Simulation summary

Q: What does optB88-vdW on rev-vdW-DF2 geometries give for an ordered monolayer of the carboxylic acid C7H6O2 (R-COOH → RCOO* + ½ H2, R = phenyl) on bare Ir(111) surface (remark: not checked against measurements; a thicker slab probably binds a little more strongly; a small difference, which magnifies errors)?
A: The differential reaction energy per molecule from 3.93 to 4.49 molecules/nm² (negative = favorable) is -1.0 eV and the differential reaction energy per molecule from 4.49 to 5.24 molecules/nm² (negative = favorable) is -1.2 eV.

Task: estimate the optB88-vdW on rev-vdW-DF2 geometries result for an ordered monolayer of the phosphonic acid C6H7O3P (R-PO(OH)2 → RPO3H* + H*, R = phenyl, H* on a surface anion) on unpassivated (0001) face of hexagonal La2O3 (remark: not checked against measurements; a small difference, which magnifies errors; at one density or more, protons moved, so the layer isn't quite the equation's product; at one density or more, includes a rearrangement of the surface).
Answer: differential reaction energy per molecule from 2.99 to 3.74 molecules/nm² (negative = favorable) -4.0 eV and differential reaction energy per molecule from 3.74 to 4.99 molecules/nm² (negative = favorable) -0.2 eV